At the RPA@r2SCAN level, HfZnF6 [R-3, No. 148] shows a formation energy from the elements of -3.42 eV per atom.

According to DFT (PBEsol), ordered BaZn2Al0.5Ga0.5Ge [Amm2, No. 38] has a formation energy from the elements of -0.37 eV per atom.

At the DFT (r2SCAN) level, ordered Hf0.25Zr0.25Ti0.5N [Pmm2, No. 25] shows a formation energy from the elements of -1.80 eV per atom.

At the RPA@r2SCAN level, ZnRh2Pt [Cmmm, No. 65] shows a formation energy from the elements of -0.23 eV per atom.

According to PET-OMAD-S (machine-learned potential), ordered LaGe0.5Si0.5 [Amm2, No. 38] has a formation energy from the elements of -0.82 eV per atom.

At the PET-OMAD-S+D3(BJ) (machine-learned potential) level, Al2Se3 [Cc] shows a formation energy from the elements of -0.75 eV per atom. In the lab, it shows a formation enthalpy of -566.9 kJ/mol (monoclinic, 298.15 K).

According to PET-OMat-S (machine-learned potential), AgPt8 [I4/mmm, No. 139] has a formation energy from the elements of 0.02 eV per atom.

At the r2SCAN+rVV10+SOC level, ordered PbS0.25Se0.25Te0.5 [R3m, No. 160] shows a formation energy from the elements of -0.48 eV per atom.

According to DFT (r2SCAN), ordered TiTa0.5Nb0.5C2 [P4mm, No. 99] has a formation energy from the elements of -0.92 eV per atom.

At the DFT (r2SCAN) level, Al2Cs2P2S [C2/m, No. 12] shows a formation energy from the elements of -0.98 eV per atom.

At the hybrid DFT (HSE06) level, NbWMo4 [Cmmm] shows a formation energy from the elements of -0.08 eV per atom.

At the BLYP level, RuTa2N [P-6m2, No. 187] shows a formation energy from the elements of -0.55 eV per atom.

According to DFT (PBEsol), MoRbSeO6 [P312, No. 149] has a formation energy from the elements of -1.46 eV per atom.

At the hybrid DFT (HSE06) level, Cu2ScLuO2Te2 [P4mm, No. 99] shows a formation energy from the elements of -1.90 eV per atom.

According to hybrid DFT (HSE06), Os2Ca2Ge2C [C2/m, No. 12] has a formation energy from the elements of -0.42 eV per atom.

At the SevenNet-l3i5 (machine-learned potential) level, Mg2Si2PSb3 [C2] shows a formation energy from the elements of -0.11 eV per atom.